First-principles data

Calculations on the gas-phase dissociative electron attachment e⁻ + BMeF → BMe + F⁻ with ωB97M-V//ωB97X-D3(BJ) (remark: not checked against measurements) yield a thermochemical threshold energy at 0 K of 2.54 eV.
With B2GP-PLYP-D3(BJ)//ωB97X-D3(BJ), we obtain for the gas-phase dissociative ionization e⁻ + Zr(OiPr)4 → Zr(OiPr)3⁺ + OiPr + 2 e⁻ (remark: not checked against measurements) a thermochemical threshold energy at 0 K of 10.60 eV.
With r2SCAN-D4//ωB97X-D3(BJ), we obtain for the gas-phase dissociative ionization e⁻ + GaMe2(O2CH) → GaMe2⁺ + O2CH + 2 e⁻ (remark: not checked against measurements) a thermochemical threshold energy at 0 K of 10.78 eV.
Calculations on the gas-phase reaction e + VO(NH2)2 → NH2⁺ + VO(NH2) + 2e with CCSD(T)//ωB97X-D3(BJ) (remark: not checked against measurements; some of this molecule's thresholds have a large triples correction) yield a thermochemical threshold energy at 0 K of 15.49 eV.